Simulation summary

Within r²SCAN on r²SCAN+rVV10 geometries, an O atom (in C2H6GaO3; bonded to O and Ga; accepting an H bond from O) of the adsorbed product of the step O-GaMe2* + O3 → O-GaMe(OOOMe)* (earlier: GaMe3 binds at O-H and loses Me as CH4) on α-cristobalite SiO₂(101) surface with 4.9 single silanol groups per nm² (adsorption density 0.61 nm⁻²) (remark: the product may have lower forms) is found to have an initial-state Bader charge of O (no core hole) of -0.66 e, a QTAIM charge of O in the presence of the core hole, including the hole's charge of -0.37 e and an increase in the adsorbate's Bader electron population with the core hole (an overestimate of the charge transfer) of 0.15.
An O atom (bonded to 2 Si at 1.61 to 1.62 Å with an angle of 136°; 2.2 Å from the defect's centre; 2.2 Å into the amorphous SiO2 from the interface at the C face (000-1) of 4H-SiC) at an O vacancy (charge 0; 3.4 Å into the amorphous SiO2 from the interface at the C face (000-1) of 4H-SiC) in a stack of nitrided SiO₂ on the 4H-SiC{0001} faces was studied in HSE (remark: one small model of the interface), where its oxygen partial atomic charge (IAO scheme, ground state) equals -0.92 e.
Within rev-vdW-DF2, Ni(cyclo[C(CHCH3)CHCHCHCH]) adsorbed on Ni/Si-terminated NiSi(010) (axes b < a < c) (remark: a bond is so stretched that an adsorbate may be little more than its pieces) is found to have a net charge of the adsorbed species by Bader analysis of -1.73 e, an adsorption-induced work function change at a coverage of one adsorbate per 1.16 nm² of -0.92 eV and a top harmonic vibrational frequency of the adsorbed species of 3124 cm-1.
Within RPBE//rev-vdW-DF2, the reaction Al(N(CH₃)₂)2Cl* → Al(N(CH₃)₂)2* + Cl* on Al/Cu-terminated η2-CuAl(001) (axes b < c < a) is found to have an energy barrier for the surface reaction from the adsorbed initial state of 0.90 eV and an ETS relative to the gas-phase reactant of -0.71 eV.
the gas-phase protolysis SiH(CH3)3 + CH3C(O)OH → SiH(CH3)2(OC(CH3)(O)) + CH4 was studied in ωB97X-D3(BJ), where its activation entropy ΔS‡ at 298 K and 1 bar for the singlet pathway from isolated reactants equals -172.7 J/(mol K) and its ΔE_ZPE (singlet TS minus separated reactants) equals -4.3 kJ/mol.
A Ga atom (bonded to 4 O at 1.81 to 1.88 Å) in am-Ga₂O₃ (quenched sample no. 7, free of defects) was studied in LAK on r²SCAN geometries (remark: such values missed their lab check; a learned potential made the glass), where its ⁷¹Ga C_Q equals -20.8 MHz.
A Ga_In center in bixbyite indium(III) oxide in #206 (substitutional site 8a, coordination number 6 with O ligands, mean bond length at the site 2.18 Å) was studied in HSE, where its nearest-neighbour distance dNN of Ga (neighbour: O), charge 0 equals 2.05 Å and its Ga off-site displacement, q = 0 equals 0.00 Å.
A Ga atom (bonded to 4 O; 3.00 Å from the defect) at an O vacancy (charge 0; the missing O was bonded to 1 Ga and 3 Zn; nearest metals Zn at 1.7 Å, Zn at 1.8 Å, Zn at 1.9 Å, Ga at 3.0 Å and Zn at 3.2 Å) in amorphous Ga-Zn oxide (Ga:Zn = 1:2) was studied in LAK on r²SCAN geometries (remark: such values missed their lab check; a learned potential made the glass; includes a lasting rearrangement of the glass), where its ⁷¹Ga C_Q equals 18.4 MHz.
Within GGA-PBEsol, silver atoms randomly occupying copper lattice sites in Cu (copper) in #225 (12.0 defects per 100 lattice sites) is found to have a closest Ag···Ag contact of 2.62 Å, a shortest Ag–Cu distance of 2.53 Å and a closest Cu···Cu contact of 2.42 Å.
A Geᵢ center in TiC (titanium monocarbide) in #225 was studied in optB86b-vdW on r²SCAN geometries (remark: not checked against measurements; it pushes an atom of C off its site), where its dissolution energy of Ge, referenced to bulk Ge equals 6.05 eV.
Within HSE, Si on Al's site next to Ti on Al's site in wurtzite AlN in P63mc (charge -1, spin 3/2, about C1 symmetry, nucleus: Al with 4 N at 1.80 to 1.90 Å, 3.19 Å from the atom with the most spin) (remark: the isotropic part lacks core polarization) is found to have an a_iso(²⁷Al) of 14.8 MHz and a ²⁷Al anisotropic hyperfine constant b (A∥ = a + 2b) of 0.79 MHz.
A C atom (in a molecule with no bond to the surface; bonded to 3 C and Ru; one of 3 alike) of intact adsorbed (2,4-dimethylpentadienyl)(ethylcyclopentadienyl)ruthenium on β-Si₃N₄(0001) termination carrying 6.0 NH₂ + 6.0 NH per nm² (adsorption density 0.67 nm⁻²) was studied in r²SCAN on r²SCAN+rVV10 geometries, where its initial-state Bader charge of C (no core hole) equals -0.08 e, its QTAIM charge of C in the presence of the core hole, including the hole's charge equals -1.19 e, its increase in the adsorbate's Bader electron population with the core hole (an overestimate of the charge transfer) equals 0.05 and its spread of the C 1s initial-state shifts across like atoms (highest minus lowest) equals 0.29 eV.
Within ωB97M-V/SMD//B3LYP-D4, the Si–O bond-breaking reaction of the HF₂⁻ anion with the silylated oxide or low-κ film model cluster Si(C₂H₅)(CH₃)₂-OSiH₃ in water (3 additional explicit water molecules, 1 M etchant, associative mechanism) (remark: this method missed its lab check; the change with temperature is unreliable) is found to have a ΔG‡ at 80 °C (maximum rise in G from the reactants or any prior minimum) of 96.2 kJ/mol and a log10 of the pseudo-first-order Eyring rate constant per bond in s⁻¹ at 80 °C and 1 mol/L etchant of -1.4.
a parallel bilayer of CdI2-type ZnBr2 in AbC CaB stacking (stacking written from the bottom layer up, anion sites capitalized) was studied in LDA (remark: not checked against measurements), where its relative energy with respect to AbC AbC stacking equals 42.94 meV per unit cell and its interlayer separation measured between the facing planes of atoms equals 3.751 Å.
An In atom (neighbours O at 2.03, 2.15, 2.16, 2.18, 2.32 and 2.34 Å; nearest metal Ga at 2.97 Å; 2.87 Å from the defect) at interstitial H (charge +1; as a hydroxyl; nearest metals Ga at 2.2 Å, Zn at 2.4 Å, Ga at 2.7 Å, In at 2.8 Å and In at 2.9 Å) in amorphous In-Ga-Zn oxide (In:Ga:Zn = 1:4:1) was studied in r²SCAN (remark: such values missed their lab check, which had only other elements; a learned potential made the glass), where its ¹¹⁵In nuclear quadrupole coupling constant (C_Q) equals -225 MHz and its quadrupole asymmetry parameter η equals 0.30.
water-induced Si–O bond scission in aqueous SiF₃-OSiH₃ (a molecular model of SiO₂) (no explicit water beyond the model, etchant concentration 1 mol·L⁻¹, associative mechanism) was studied in LC-ωPBE-D3(BJ)/SMD//B3LYP-D4 (remark: this method missed its lab check), where its ΔG‡ at 25 °C (maximum rise in G from the reactants or any prior minimum) equals 109.4 kJ/mol and its log10(k_Eyring/s⁻¹) per bond at 25 °C in pure water equals -6.4.